crystal, case, theory, remark, isotropic ⁶⁹Ga hyperfine coupling a [MHz], axial ⁶⁹Ga hyperfine coupling b (A∥ = a + 2b) [MHz]
Ga1 N1, "vacancy–Mn defect pair (VN–MnGa), charge +1, spin 2, about Cs symmetry, nucleus: Ga with 4 N at 1.93 to 1.95 Å, 3.23 Å from the atom with the most spin, mean of 2 alike", PBEsol on HSE06 geometries, the isotropic part lacks core polarization, 19.4, 1.52